Calculated properties

Formula  Space group  Case  Functional  Remark  Result  experiment
Ga3InAs4  Pmm2, orthorhombic  (010) in-plane biaxial strain of -1%  vdW-DF3-opt2  -  E(ε) − E(0) 2.020 meV atom⁻¹; mean in-plane normal stress in the tension-positive convention -1.330 GPa  -
MoPtGe  P21/m  -  r²SCAN  -  mean atomic volume 15.4 A^3/atom  -
Ga2BaGe2  I4/mmm, tetragonal  -  mBEEF  -  DOS within ~0.2 eV of E_F 0.375 states/eV per atom  -
Au5AgS2F4  C2/m, monoclinic  -  PBEsol  -  mean bond length at the Ag site for 2-fold coordination 2.435 Å; mean bond length at the Au site for 2-fold coordination 2.239 Å  -
Hf2Se4I3Br  P1, triclinic  -  MACE-MPA-0+D3(BJ) (machine-learned potential)  -  shear modulus (VRH average) 15.10 GPa; polycrystalline Young's modulus (Hill) 37.84 GPa; maximum zone-centre phonon frequency ω_max of the modelled cell 289.1 cm^-1; energy relative to the composition-weighted average of HfSe2I2 and HfSe2Br2 in their C2/m forms 4.402 meV atom⁻¹; ν (Hill average) 0.253  -
PbRhIrTi  I-4m2, tetragonal  -  r2SCAN+SOC  -  formation enthalpy -0.39 eV atom⁻¹  -
AlCuCo2  Fm-3m, cubic  -  HSE06  doubtful  shear modulus (VRH average) 60.14 GPa; polycrystalline Young's modulus (Hill) 154.0 GPa; C11 156.2 GPa; C12 97.39 GPa; C44 96.77 GPa; ν (Hill average) 0.281  -
chalcopyrite SnCdAs2  -  +1% strain applied along the [110] axis  PBEsol  without LO-TO splitting  highest-frequency Γ mode without LO–TO splitting 222 cm^-1  -
Ga2Al2Sb3As  P3m1, trigonal  -  SCAN+rVV10  doubtful: the cell isn't fully relaxed  effective mass of electrons 0.05 m_e  -
Mo3WTa2  P4/mmm, tetragonal  -  LAK  -  formation enthalpy -0.16 eV atom⁻¹  -
2H-TaS2  P6_3/mmc, hexagonal  +1.5% strain applied along the [1-100] axis  r²SCAN  -  DOS within ~0.2 eV of E_F 0.776 states/eV per atom  -
Sc2MgO4  R3m, rhombohedral  -  r²SCAN  -  softest optical mode frequency at q = 0 (negative if unstable) 149.0 cm^-1; lattice contribution to the thermal conductivity normal to the c axis at 300 K 18.82 W/(m·K)  -
TiCu2Ag  P4mm  -  PBEsol  -  mean atomic volume 13.8 A^3/atom  -
Mg2STe  P3m1  +2.25% biaxial strain in the (0001) plane  PBEsol on HSE06 bands + SOC  -  directionally averaged electron mobility at 300 K 181.0 cm²/(V s); μ_n (∥ strain plane, avg., 300 K) 179.9 cm²/(V s); electron mobility μ_e normal to the strain plane at 300 K 183.3 cm²/(V s); hole mobility μ_h at 300 K (averaged over directions) 27.59 cm²/(V s); 300 K average hole mobility in the plane of the applied strain 40.44 cm²/(V s); component of the hole mobility tensor normal to the strained plane at 300 K 1.891 cm²/(V s)  -
IrAuIn2  Fm-3m  -  PET-MAD-S 1.6 (machine-learned potential)  -  softest optical mode frequency at q = 0 (negative if unstable) 61.47 cm^-1  -
hR24-WB3  R-3m, rhombohedral  -  LDA  -  DOS within ~0.2 eV of E_F 0.098 states/eV per atom  -
Nb2HfZrN4  P3m1, trigonal  -  rVV10  -  calculated band-gap energy 0.00 eV  -
FrYTe2  P63/mmc  -  LDA  -  C13 23.07 GPa; C33 64.93 GPa; C44 22.67 GPa; ν (Hill average) 0.267; polycrystalline longitudinal elastic wave velocity v_l 3.000 km s⁻¹; polycrystalline shear wave velocity 1.692 km s⁻¹  -
Ga2AlNa3O6  C2/m, monoclinic  -  PBEsol  -  lattice parameter along the a axis 5.108 Å; unit cell dimension b 8.846 Å; c-axis lattice parameter 5.592 Å; D_calc 4.572 g cm⁻³; average nearest-neighbor distance 2.059 Å; angle between the a and c axes of the conventional cell 107.7 °  -
Mg3LiRbO4  Cm, monoclinic  -  HSE06  -  calculated E_g^dir 5.155 eV  -
rhombohedral Sb2Te3  -  +0.8% strain applied along the [1-100] axis  rVV10  -  E(ε) − E(0) 0.316 meV atom⁻¹; applied uniaxial stress (σ > 0 for tension) 0.376 GPa  -
CdAg2SiS4  I-42m, tetragonal  -  r²SCAN  doubtful  lattice contribution to the thermal conductivity normal to the c axis at 300 K 0.709 W/(m·K)  -
NbIrTiAl  F-43m  -  r²SCAN  not the ground state  formation enthalpy -0.59 eV atom⁻¹  -
SrS  R3m  -  vdW-DF3-opt2  -  calculated band-gap energy 2.51 eV  SrS (Fm-3m): band gap 4.1 eV (298 K)